According to r2SCAN+U, Sr2CoUO6 (space group P21/c, No. 14) has a single-crystal elastic constant C46 of 2.3 GPa.

At the r2SCAN level, ScNiB3 (space group Cmcm, No. 63) shows a single-crystal elastic constant C44 of 153 GPa, a single-crystal elastic constant C55 of 163 GPa and a single-crystal elastic constant C66 of 173 GPa.

According to r2SCAN, Ca2Au4Zn3Al (space group P-4m2, No. 115) has a single-crystal elastic constant C11 of 82.1 GPa, a single-crystal elastic constant C12 of 72.9 GPa, a single-crystal elastic constant C13 of 85.3 GPa, a single-crystal elastic constant C33 of 105 GPa, a single-crystal elastic constant C44 of 20.0 GPa and a single-crystal elastic constant C66 of 14.1 GPa.

According to r2SCAN, Ti3VAl2 (space group Cmmm, No. 65) has a single-crystal elastic constant C44 of 97.4 GPa, a single-crystal elastic constant C55 of 100 GPa and a single-crystal elastic constant C66 of 15.1 GPa.

At the r2SCAN+rVV10 level, Zr2TiTe4 (space group C2/m, No. 12) shows a single-crystal elastic constant C11 of 117 GPa, a single-crystal elastic constant C12 of 31.1 GPa, a single-crystal elastic constant C13 of 34.7 GPa, a single-crystal elastic constant C22 of 93.0 GPa, a single-crystal elastic constant C23 of 42.0 GPa and a single-crystal elastic constant C33 of 112 GPa.

According to r2SCAN, YTi2Sn (space group Cmcm, No. 63) has a single-crystal elastic constant C11 of 125 GPa, a single-crystal elastic constant C12 of 57.1 GPa, a single-crystal elastic constant C13 of 72.7 GPa, a single-crystal elastic constant C22 of 161 GPa, a single-crystal elastic constant C23 of 57.1 GPa and a single-crystal elastic constant C33 of 124 GPa.

At the r2SCAN level, Na5Ho4Si4O16F (space group I-4) shows a single-crystal elastic constant C16 of -7.8 GPa.

At the r2SCAN level, Mg5Pd10Si16 (space group F-43m, No. 216) shows a single-crystal elastic constant C11 of 205 GPa, a single-crystal elastic constant C12 of 84.4 GPa and a single-crystal elastic constant C44 of 69.7 GPa.